RPBE on r²SCAN geometries gives one impact of a neutral 25 eV Br atom on rearranged form of amorphous Si3N4 with F and NH (incident along the normal, aimed at a point 0.1 Å from the highest Si atom, on a line that passes 0.69 Å from F 0.6 Å above the top and 0.10 Å from Si 0.8 Å below the top, slab at 0 K) (remark: not checked against measurements; one trajectory, not a mean; a learned potential made the glass) an irreversible energy change: relaxed slab with the Br and all ejecta at rest, over the untouched slab and the free projectile of 4.51 eV.
DD-r²SCAN gives a nitrogen–silicon defect pair (N_{O}–Si_{Ga}) in IGZO (InGaZnO4) in P2/m, monoclinic (cation-ordered structure, O site coordinated by 2 Ga + 2 Zn (mean distance 2.03 Å), total magnetic moment 1 μB for q = +3 and 0 μB for q = +2) (remark: the pair isn't bound at some charges) a transition level ε(+3/+2) measured from the VBM of 1.27 eV and a transition level ε(+3/+2) measured down from the CBM of 2.81 eV.
r²SCAN + harmonic transition-state theory predicts that a regular Ga-O bond near the interface of Al2SiO5 on GaN(0001) (0.1 Å into the amorphous Al2SiO5 from interface 1, the Ga face, (0001), of GaN against Al2SiO5, total charge 0, reaction: Ga-O + H2 → Ga-H + H-O) (remark: one path at one site in one model; the products have a lower arrangement; only H's modes are counted, with one too many at the saddle; no tunnelling; not checked against measurements) has a ratio of reverse rate constants for H and D, k_r(H)/k_r(D), at 125 °C of 1.3 and a ratio of reverse rate constants for H and D, k_r(H)/k_r(D), at 400 °C of 1.1.
r²SCAN+rVV10 gives Zr(NMe2)4 adsorbed on hydroxylated bixbyite In2O3(111), with 3.4 bridging OH per nm² (coverage 0.56 per nm², intact) (remark: at best metastable, as a reacted form is lower in r2SCAN+rVV10; a bond of the surface opens) a minimum Zr-O distance between adsorbate Zr and surface O of 2.27 Å, a minimum N-In distance between adsorbate N and surface In of 2.31 Å, a maximum change in Zr–N bond length upon adsorption of 0.214 Å, a maximum change in C–N bond length upon adsorption of 0.022 Å and a maximum change in C–H bond length upon adsorption of -0.011 Å.
HSE06 gives a lithium–zinc defect pair (Li_{Al}–Zn_{Al}) in aluminum nitride (AlN) (ground-state configuration in each charge state) (remark: the spin is unsure; not checked against measurements) a lowest eigenvalue of the elastic dipole tensor in charge state 0 (positive for lattice expansion) of 7.7 eV, a middle principal value of the elastic dipole tensor P_ij at q = 0 (positive = expands the crystal) of 12.4 eV and a largest principal value of the elastic dipole tensor in charge state 0 (positive for lattice expansion) of 13.1 eV.
PBEsol on r²SCAN+rVV10 geometries gives a polar Pca2_1 Hf0.5Zr0.5O2(001) slab between two RuAl(110) electrodes held at the same potential (8 cation planes thick, ordered alloy, CsCl-type RuAl strained to fit the film, abrupt single-domain model, polarization counted from cubic fluorite, with 1/2 N added for each outermost cation at its top interface) (remark: not checked against measurements; such voltages were far off in lab checks, mostly with the wrong sign) a built-in bias V_bi (TE minus BE electron barrier, D = 0) of -0.05 V.
G0W0@ωB97X-D3(BJ)//ωB97X-D3(BJ) predicts that gaseous ZnEt(SiMe3) (name: ethyl(trimethylsilyl)zinc) (remark: not checked against measurements) has a binding energy of occupied level 8 counted down from the HOMO, degenerate levels counted once of 14.3 eV, a binding energy of occupied level 9 counted down from the HOMO, degenerate levels counted once of 14.7 eV, a binding energy of occupied level 10 counted down from the HOMO, degenerate levels counted once of 15.2 eV, a binding energy of occupied level 11 counted down from the HOMO, degenerate levels counted once of 16.3 eV, a binding energy of occupied level 12 counted down from the HOMO, degenerate levels counted once of 16.4 eV and a binding energy of occupied level 13 counted down from the HOMO, degenerate levels counted once of 19.6 eV.
r²SCAN+rVV10 gives isolated Cs atom on defective free-standing ML 1T-TiS2 (one V_S, upper S sublayer) (adsorption geometry, approach from the underside) a q_Bader(Cs) of 0.90 e, a Cs magnetic moment (Hirshfeld) of 0.00 μB, a net spin moment of 3 μB and a nearest-neighbour Cs–S distance of 3.37 Å.
HSE06 gives substitutional iridium on the gallium site in gallium(III) phosphide (GaP) (ground-state configuration in each charge state) (remark: the spin is unsure; not checked against measurements) a lowest eigenvalue of the elastic dipole tensor in charge state 0 (positive for lattice expansion) of -7.5 eV, a middle principal value of the elastic dipole tensor P_ij at q = 0 (positive = expands the crystal) of -7.3 eV and a largest principal value of the elastic dipole tensor in charge state 0 (positive for lattice expansion) of 5.9 eV.
CCSD(T)//ωB97X-D3(BJ) predicts that the gas-phase dissociative electron attachment e⁻ + Al(allyl)3 → Al(allyl)2 + allyl⁻ (remark: not checked against measurements) has a reaction threshold energy from thermochemistry at 0 K of 2.31 eV.
rev-vdW-DF2 predicts that HCOOH adsorbed on Mo(110) with a precoverage of 1.7 C6H6 nm⁻² (A = 1.75 nm²) has a nearest surface Mo distance from adsorbate O of 2.17 Å, a nearest surface Mo distance from adsorbate C of 2.20 Å, a largest O-C bond length inside the adsorbate of 1.48 Å, a C–H bond distance in the adsorbate of 1.11 Å and an O–H bond distance in the adsorbate of 0.98 Å.
PBEsol on rescaled r²SCAN geometries gives Ar trapped at a vacancy of C in WC in P-6m2 (Ar next to 6 W and 8 C) (remark: not checked against measurements; the small cell strains the interstitial, raising its energy) an E_b of interstitial Ar to the vacancy (no ZPE, E_b > 0 for attraction) of 7.52 eV and an E_b(Ar–vacancy) for interstitial Ar (positive = bound, incl. r²SCAN ZPE) of 7.52 eV.
PBEsol on r²SCAN geometries predicts that Zr migration by the vacancy mechanism in RuAl in Pm-3m (on Al's site, paired with a vacancy of Al) (remark: not checked against measurements; a structure wasn't relaxed in its final electronic state; the vacancy wasn't relaxed in its final electronic state; in the lowest pair an atom of Ru has filled the Al vacancy and left its own site empty) has a solute–vacancy binding energy (positive = attractive) of 0.14 eV.
optB88-vdW//rev-vdW-DF2 gives the cleavage of adsorbed C2H2 into 2 surface-bound CH fragments on the Si-terminated (210) facet of HfSi (unit cell with b < c < a) (remark: not checked against measurements) a ΔE_r (each adsorbed species calculated separately) of -0.06 eV.
r²SCAN gives an O atom (bonded to 1 In, 1 Ga and 1 Zn; 2.99 Å from the defect) at an O vacancy (charge 0; the missing O was bonded to 1 In, 1 Ga and 1 Zn; nearest metals In at 1.8 Å, Ga at 2.0 Å, Zn at 2.2 Å, In at 3.3 Å and In at 3.5 Å) in amorphous In-Ga-Zn oxide (In:Ga:Zn = 2:3:1) (remark: such values missed their lab check; a learned potential made the glass; includes a lasting rearrangement of the glass) a NQCC C_Q for ¹⁷O of 4.18 MHz and an electric field gradient asymmetry parameter of 0.21.
r²SCAN on HSE06 geometries predicts that a carbon–lanthanum defect pair (C_{O}–La_{Hf}) in monoclinic hafnia (charge +2, spin 1/2, on the O site with 3 Hf at a mean 2.08 Å, about C1 symmetry, nucleus: O with 1 C at 1.40 Å and 3 Hf at 2.22 to 2.39 Å, 1.4 Å from the atom with the most spin) (remark: in a test radical the isotropic part was over 25% off the all-electron value) has a ¹⁷O isotropic hyperfine coupling constant of -27.5 MHz and an anisotropic ¹⁷O hyperfine coupling constant b (A∥ = a + 2b) of -17.6 MHz.
RPBE gives BAs in F-43m (under a constant hydrostatic pressure of 8 GPa, in shear on (111) along [11-2], other stresses relaxed, stress and strain counted from the hydrostatic state) a shear stress (true) at 42% applied shear strain of 18.5 GPa, a shear stress (true) at 45.5% applied shear strain of 18.5 GPa, a shear stress (true) at 49% applied shear strain of 18.5 GPa, a shear stress (true) at 52.5% applied shear strain of 18.3 GPa and a shear stress (true) at 56% applied shear strain of 17.9 GPa.
r²SCAN gives pentatungsten trisilicide (W5Si3) in I4/mcm, tetragonal (W5Si3 prototype, fully relaxed shear in the (010)[001] slip system) a shear stress (true) at 1.4% applied shear strain of 1.60 GPa, a shear stress (true) at 3.5% applied shear strain of 4.02 GPa, a shear stress (true) at 7% applied shear strain of 7.96 GPa, a shear stress (true) at 10.5% applied shear strain of 11.6 GPa, a shear stress (true) at 14% applied shear strain of 14.7 GPa and a shear stress (true) at 17.5% applied shear strain of 17.0 GPa.
r²SCAN gives the (100) surface of BaSnO3 in Pm-3m (cubic perovskite structure, 16.5 Å slab, relaxed in the 1×1 cell, cut between atomic planes 2.07 Å apart, with Ba and O outermost on one side and Sn and O on the other, on the side cut with Ba and O outermost, for the O atom 2.06 Å below the outermost atom) (remark: may depend on the slab's thickness) an out-of-plane displacement Δz from the bulk site (positive outward) of -0.01 Å, a lateral displacement relative to the bulk-terminated position of 0.00 Å, a q_Bader of -1.39 e and a shortest O-Sn interatomic distance of 2.067 Å.
ωB97M-V/SMD//B3LYP-D4 with 12 explicit outer waters and a learned potential's vibrations predicts that the aqueous conversion of [Ag(C2O4)2(H2O)]³⁻ (tetrahedral, singlet, ligand bound by 3 carboxyl O) to [Ag(C2O4)2]³⁻ (tetrahedral, singlet, ligand bound by 4 carboxyl O) (balanced by liquid water; ligand, in any protonation state: oxalate) (remark: not checked against measurements; unsure by about 10 kJ/mol) has a standard Gibbs free energy change at 25 °C of 7.0 kJ/mol.
r²SCAN predicts that a Zn atom (bonded to 4 O; 2.81 Å from the defect) at an O vacancy (charge +2; the missing O was bonded to 3 In and 1 Zn; nearest metals In at 2.1 Å, In at 2.4 Å, In at 2.7 Å, Zn at 2.8 Å and Zn at 3.4 Å) in amorphous In-Ga-Zn oxide (In:Ga:Zn = 2:1:3) (remark: not checked against measurements; a learned potential made the glass; includes a lasting rearrangement of the glass; without the cell's charged background, about 0.2 eV higher per unit of positive charge; with the core hole its sign may differ) has a Zn 1s BE shift (initial state only) vs. mean Zn BE of the defect-free film of 0.17 eV and an initial-state zinc 1s core-electron binding energy minus that of the same atom without the defect of -0.13 eV.
rev-vdW-DF2 predicts that Cl adatom on F-precovered (12.7 per nm²), Si-terminated IrSi(011) (axes b < a < c) (A = 1.57 nm²) (remark: the surface itself rearranges; the layer rearranges into a lower form than its reference; an adsorbed state may be short-lived; the search may have missed a lower arrangement of the layer; may include a further rebuilding of the surface; the layer is metastable) has a nearest surface Si distance from adsorbate Cl of 2.20 Å and a nearest surface Ir distance from adsorbate Cl of 2.44 Å.
HSE06 on r²SCAN geometries predicts that an O atom (bonded to 2 In and 2 Ga at 1.87 to 2.42 Å) in amorphous In-Ga oxide (In:Ga = 2:1) (defect-free, quenched sample 5) (remark: such values missed their lab check; a learned potential made the glass) has a NQCC C_Q for ¹⁷O of 2.49 MHz.
CCSD(T)//ωB97X-D3(BJ) gives the gas-phase ion-pair formation e⁻ + MoOCl(NEtMe) → MoOCl⁻ + NEtMe⁺ (rearranged) + e⁻ (remark: not checked against measurements; some of this molecule's thresholds have a large triples correction; a ground state's spin is unsure) a reaction threshold energy from thermochemistry at 0 K of 7.15 eV.
r²SCAN gives an extra Si atom in amorphous Ni50Zr50 (relaxed from the largest voids, mean over sites) (remark: this method missed its lab check; a learned potential made the glass; single hops understate the barrier to diffusion) a lowest barrier for a single hop of 0.80 eV.
DD-PBE0 on HSE06 geometries predicts that substitutional chromium on the aluminum site in alpha-aluminum oxide in R-3c, rhombohedral (charge -1, spin 2, about C1 symmetry, nucleus: Cr with 6 O at 1.97 to 2.20 Å, part of the defect and with the most spin) (remark: not checked against measurements) has a chromium-53 nuclear quadrupole coupling constant (NQCC) of -38.3 MHz.
r²SCAN gives self-trapped holes (a peroxide at charge +2) in amorphous Ga-Zn oxide (Ga:Zn = 1:5) (on atoms within a few Å of an O site at the top of the valence band, originally bonded to Zn at 1.90 Å, Zn at 1.98 Å, Zn at 1.98 Å, Zn at 2.01 Å) (remark: a learned potential made the glass; not checked against measurements, and a related check on crystals missed; one site in one model; the holes would rather be in the valence band) a transition level ε(+2/0) measured down from the CBM of 1.46 eV and a transition level ε(+2/0) measured from the VBM of -0.11 eV.
r²SCAN predicts that Sc-doped AlN (P63mc, 2.78% of Al sites substituted, 1.3×10²¹ cm⁻³) (periodic neutral impurities, r2SCAN lattice of the undoped host, spin-orbit coupling neglected) (remark: the same calculation in HSE06 missed its lab check) has a computed doping-induced band gap change between the host-like band edges of 0.056 eV.
r²SCAN+rVV10 gives initially bare diamond(100), with symmetric dimers (2×1), after adsorbing 11.9 HF per nm² (1.01 nm² cell) (remark: r2SCAN+rVV10's magnetism here may be an artefact) a N_broken (back bonds, per cell) of 0.
HSE06 gives substitutional antimony on the silicon site in sinoite (disilicon dinitride oxide) (total magnetic moment 1 μB for q = 0 and 0 μB for q = -1) a transition level ε(0/-1) measured from the VBM of 3.28 eV and a transition level ε(0/-1) measured down from the CBM of 3.32 eV.
HSE06 gives (V_As + F) near the interface of cation-terminated In0.5Ga0.5As(001) with overlying Al2O3 (2.0 Å into In0.5Ga0.5As from interface 1 (cation-terminated top (001) face of In0.5Ga0.5As, in contact with Al2O3)) (remark: one site in one model; one charge is only metastable; this method missed its lab check) a thermodynamic charge transition level ε(0/-1) referenced to the In0.5Ga0.5As valence band maximum of 1.43 eV, a thermodynamic charge transition level ε(0/-2) referenced to the In0.5Ga0.5As valence band maximum of 1.18 eV and a thermodynamic charge transition level ε(-1/-2) referenced to the In0.5Ga0.5As valence band maximum of 0.93 eV.
r²SCAN predicts that a Zn atom (bonded to 4 O at 1.89 to 2.09 Å) in amorphous phase of In-Ga-Zn-O with 2:1:2 cation stoichiometry (defect-free, melt-quenched sample 6) (remark: such values missed their lab check; a learned potential made the glass) has a ⁶⁷Zn NQCC (C_Q) of 21.0 MHz and an electric field gradient asymmetry parameter of 0.81.